Computed values

Within rev-vdW-DF2, an ordered monolayer of the alkyne C12H5F17 (R-C≡CH → RCC* + ½ H2, R = 1H,1H,2H,2H-perfluorodecyl) on clean iridium (111) surface (surface density 2.62 molecules per nm², 1 in each cell) (remark: not checked against measurements) is found to have a φ (uncoated substrate) of 5.79 eV.